DFT results

Calculations on RbNa₂TcO₄ (space group I-4) with hybrid DFT (HSE06) yield a computed lowest direct bandgap of 2.485 eV.